Computed values

Compound	Symmetry	System	Functional	Remark	Result
IGZO	R3m	Be at the Ga position	HSE06	not checked against measurements	zero phonon line (electron capture at charge 0) 1.74 eV; relaxation energy (electron capture at charge 0) 1.11 eV; mean phonon energy (electron capture at charge 0) 50 meV; lower bound on the Huang Rhys factor (electron capture at charge 0) 22.3; classical barrier to nonradiative capture (electron capture at charge 0) 0.09 eV
tetragonal (P42/nmc) ZrO2 with Ce on 6.25% of the cation sites	-	clamped to the polar phase's (111) plane at -2% biaxial strain, in its own lowest orientation, one quasi-random Zr30Ce2O64 cell	r2SCAN+rVV10	not checked against measurements	mean optical permittivity 5.22
W(110) with 0.9 F/nm² on the terrace	-	etch step *W + *F → WF(g) (the W is an adatom, and takes F from the terrace), cell area 1.13 nm²	RPBE//r2SCAN+rVV10	not checked against measurements; a higher saddle may lie on the way; the open-shell product is less sure; the saddle may be that of another motion	overall barrier (largest rise from any state to a later one, desorption included) 5.63 eV
Si–O bond cleavage in Si(OSiH3)(OH)2-OSiH3 (a cluster model of SiO2) by NH2O⁻ in aqueous solution	-	3 added explicit waters, c(etchant) = 1 mol/L, along the associative path	LC-ωPBE-D3(BJ)/SMD//B3LYP-D4	this method missed its lab check; the change with temperature is unreliable	log10 of the Eyring rate per bond in s⁻¹ (80 °C, 1 mol/L of etchant) 3.2
(100)-oriented ZrN with a clean surface	-	etch step *NH + HCl(g) → Cl (on 1 Zr) + *NH-H (HCl splitting its H-Cl bond; once the site has reacted with 1 HCl), cell area 1.36 nm²	r2SCAN+rVV10	-	Bader charge of the reacting Zr atom at the transition state 2.00 e; Bader charge of the reacting N atom at the transition state -1.73 e; Bader charge of the reacting Cl atom at the transition state -0.49 e; Bader charge of the reacting H atom at the transition state 0.35 e
indium(III) phosphide	-	H interstitial defect neighboring O at the P position, global-minimum configuration found for each charge state	HSE06	-	lowest principal value of the elastic dipole (positive if it expands the crystal) (charge +2, Fermi level at the valence band top) 2.3 eV; middle principal value of the elastic dipole (positive if it expands the crystal) (charge +2, Fermi level at the valence band top) 6.6 eV; highest principal value of the elastic dipole (positive if it expands the crystal) (charge +2, Fermi level at the valence band top) 7.8 eV
amorphous Al2O3 with 7.2 OH/nm²	-	3-hexyne adsorbed, supercell area of 1.11 nm²	r2SCAN+rVV10	not checked against measurements; includes a surface proton's move; one patch of a glass that a learned potential made; the slab has a lower form	molecular adsorption energy (negative if bound) -0.84 eV
a-In–Ga–Zn–O with cation ratio In:Ga:Zn = 1:3:2	-	O atom (bonded to 2 Ga and 1 Zn; to 2 Ga and 2 Zn without the defect; 3.30 Å from the defect) at an O vacancy holding one H (charge -1; as H on metal; the missing O was bonded to 3 Ga and 1 Zn; nearest metals Ga at 2.0 Å, Ga at 2.2 Å, Ga at 2.4 Å, Zn at 2.4 Å and Ga at 3.0 Å)	HSE06 on r2SCAN geometries	such values missed their lab check; a learned potential made the glass; it may ionize in a larger cell; metals trap two of the electrons, and in HSE06 such forms are almost never as stable as charge +1; includes a lasting rearrangement of the glass	quadrupole coupling C_Q of ¹⁷O -3.95 MHz
vertical stack of 4 WS2 monolayers in the order AbA/CaC/AcA/CbC	-	stacking listed bottom to top, anions in uppercase	r2SCAN+rVV10	not checked against measurements	interlayer binding energy (per interface) 22.34 meV/Å²; electrostatic potential step (vacuum above minus below) 0.0 mV; out-of-plane 2D polarization (positive upward) 0.000 pC/m
Hf2Pd	I4/mmm	cell and coordinates from the r²SCAN meta-GGA	HSE06 + Boltzmann transport with a constant relaxation time	the same calculation in r2SCAN missed its lab check on Hall coefficients for a constant mean free path	ordinary weak-field Hall coefficient at 295 K (negative if electron-like) (field along a) 2.26 ×10⁻¹⁰ m³/C; ordinary weak-field Hall coefficient at 295 K (negative if electron-like) (field along c) -1.58 ×10⁻¹⁰ m³/C; ordinary weak-field Hall coefficient at 295 K (negative if electron-like) (averaged over directions) 0.981 ×10⁻¹⁰ m³/C
O-vacancy complex with 2 N in place of 2 neighboring O, near the interface between amorphous Al2O3 and the amorphous InGaZnO4 beneath it	-	6.4 Å deep in a-InGaZnO4, measured from interface 1	HSE06	one site in one model; this method missed its lab check	isotropic N-14 hyperfine coupling of the atom with the most spin (charge state +1) 25.8 MHz
amorphous SiO2 with 4.1 OH per nm²	-	reaction O-[C8H11O2Si]* + MoCl5 → O-MoCl4* + [C8H11O2Si]Cl at a full inhibitor layer of trimethoxy(phenyl)silane (bound by SiPh(OMe)3 + H* → SiC8H11O2* + CH4O; 2.1 per nm²), less one molecule per cell,, 1.45 nm² cell	r2SCAN+rVV10	one patch of a glass that a learned potential made; the reference layer relaxed to a lower form; the slab has a lower form	reacting Si-Cl distance at the transition state 2.26 Å; reacting Mo-O distance at the transition state 2.11 Å; reacting Si-O distance at the transition state 2.05 Å; reacting Mo-Cl distance at the transition state 2.49 Å
wurtzite AlN with Mg on 2.08% of the cation sites and O on 2.08% of the anion sites	-	stress-free, one quasi-random Al47MgN47O cell, uniform polarization reversal through the layered hexagonal structure	LDA	not checked against measurements	switching barrier 182.1 meV per formula unit; energy of the reversed state relative to the start, with the dopants left in place 0.0 meV per formula unit
the aqueous cleavage of the Ga-N bond of [Ga(OH)3-NH2]⁻ (a cluster model of GaN in an alkali) by H2O2 (keeping its O-O bond)	-	3 further explicit waters, etchant at 1 mol/L, a path on which the metal first binds the new group	ωB97M-V/SMD//B3LYP-D4	this method missed its lab check; the change with temperature is unreliable; the metal has fewer neighbors than in many solids, so may react far more easily than its film; the metal may hold too few waters; ωB97M-V's barriers on metals are below measured ones	Gibbs energy barrier at 80 °C (largest rise from the reactants or any minimum reached first) 31.6 kJ/mol; log10 of the Eyring rate per bond in s⁻¹ (80 °C, 1 mol/L of etchant) 8.2
O3 on fluorinated m-ZrO2(-111), surface F density 18.0 × 10¹⁴ cm⁻²	-	molecularly adsorbed at 0.75 per nm²	r2SCAN+rVV10	the surface is metastable, as it has a lower form	net Bader charge on the adsorbate 0.02 e; vacuum level shift on adsorption -0.36 eV
the aqueous oxidation of the Si-H bond of SiH(GeH3)2-H (a cluster model of SiGe) by peracetic acid	-	3 further explicit waters, etchant at 1 mol/L, one-step oxidation	r2SCAN-D4/SMD//B3LYP-D4	this method missed its lab check	Gibbs energy of the reactant complex relative to the separated reactants (25 °C) 24.1 kJ/mol; Gibbs energy of the transition state relative to the separated reactants (Si-O forms, H-O forms, Si-H breaks, O-O breaks and 2 H transfers, 25 °C) 77.6 kJ/mol; Gibbs energy of the product complex relative to the separated reactants (25 °C) -381.7 kJ/mol
adsorbed Ru monomer on compressively strained Ir(111) (3%, biaxial)	-	-	transition-state theory on RPBE with r2SCAN+rVV10's prefactor	not checked against measurements	rate per path of hopping in the easiest direction (25 °C) 1.4e+09 s⁻¹; rate per path of hopping in the easiest direction (100 °C) 6.1e+09 s⁻¹; rate per path of hopping in the easiest direction (250 °C) 3.2e+10 s⁻¹; rate per path of hopping in the easiest direction (400 °C) 8e+10 s⁻¹
alpha-trisilicon tetranitride	-	Na at the Si position, Wyckoff position 6c, coordinated by 4 N at an average distance of 1.74 Å, most favourable growth conditions, Δμ_Na = -0.99 eV and Δμ_Si = -1.6 eV relative to the elemental phases	r2SCAN with HSE06 band edges	not converged with the cell's size; not checked against measurements	formation energy with Fermi level at valence band top (charge +2) 6.70 eV; formation energy with Fermi level at valence band top (charge 0) 7.07 eV; formation energy with Fermi level at valence band top (charge -1) 8.43 eV; formation energy with Fermi level at valence band top (charge -2) 11.54 eV; formation energy with Fermi level in mid gap 5.36 eV
hydrogen-passivated germanium (111) surface	-	reaction SiCl4(g) + H* → SiCl3* + HCl(g) (exchange with a surface group; the two bonds swap partners) at a surface Ge atom, surface supercell of 1.25 nm²	rev-vdW-DF2//r2SCAN+rVV10	not checked against measurements	adsorption energy before reaction (negative if bound) -0.23 eV; reaction energy (from the separated reactants to the separated products) 0.28 eV; reaction energy (from the separated reactants to the adsorbed products, before desorption) 0.09 eV; desorption energy of the gaseous product 0.19 eV
Sr2Rh5B4	Fmmm	r2SCAN-relaxed structure, a < b < c	LAK	-	product ρλ of resistivity and mean free path (constant mean free path, along a) 18.1 ×10⁻¹⁶ Ω m²; product ρλ of resistivity and mean free path (constant mean free path, along b) 20.8 ×10⁻¹⁶ Ω m²; product ρλ of resistivity and mean free path (constant mean free path, along c) 20.1 ×10⁻¹⁶ Ω m²; product ρλ of resistivity and mean free path (constant mean free path, from the conductivity's mean over directions) 19.6 ×10⁻¹⁶ Ω m²
gaseous C2H5I	-	name: iodoethane	ωB97M-V//ωB97X-D3(BJ)	-	vertical ionization energy 9.21 eV; adiabatic ionization energy 9.12 eV
gaseous MnCl2⁻	-	quintet, anion of: manganese dichloride	ωB97X-D3(BJ)	-	Hirshfeld charge on the Mn atom -0.12 e; Hirshfeld charge on each Cl atom -0.44 e; Hirshfeld spin population on the Mn atom 3.89; Hirshfeld spin population on each Cl atom 0.05
pristine Ru(0001)	-	surface Ru atom (bonded to 9 Ru, and to Cl of the adsorbate; level with the adsorbate-free surface's top heavy atom; one of 6 alike) beside intact adsorbed ZrCl4, 0.99 nm⁻² coverage	PBEsol ΔSCF on r2SCAN+rVV10 geometries	its lab check passed, but had no case like this	core-level Ru 3d5/2 binding energy (from the Fermi level, calibrated to one measured line) 279.72 eV; core-level Ru 3d5/2 binding-energy shift (relative to the substrate's own line) -0.27 eV
Ta2Si in the amorphous state	-	rapidly cooled from the liquid state	PBEsol	a learned potential made the glass	density of states at the Fermi level 0.55 states/(eV atom); energy above the I4/mcm crystal 0.323 eV/atom